DFT (PBEsol) run on monoclinic AlLa₂O₆Sc in C2/m finished: volume = 11.9 Å³/atom
HSE06 hybrid DFT run on orthorhombic Au₂Ta in Immm finished: formation enthalpy = -0.05 eV/atom
PET-OMat-S (machine-learned potential) run on tetragonal AgCo₂Ru₂ in I4mm finished: min. optical phonon freq. at Γ (imag. as negative) = 88.92 cm⁻¹
HSE06 hybrid DFT run on hexagonal NbPd₆V in P6̄m2 finished: magnetic moment = 0.29 μ_B/atom